First-principles data

According to MPB, on r2SCAN+rVV10 with the gap of HSE06, wolframite-type WMgO4 in P2/c, no. 13 has a shortest wavelength with anomalous dispersion in a waveguide of 608 nm.

According to MPB, on r2SCAN with the gap of HSE06, monoclinic WLaBO6 in P21, no. 4 has a shortest wavelength with anomalous dispersion in a waveguide of 598 nm.